{"formula": "zinc blende Si0.5Ge0.5 (1 1 0) surface", "case": "H-terminated 9.9 Å slab", "xc": "PBE", "surface energy referenced to the bulk and molecular H2 [J m⁻²]": 0.230}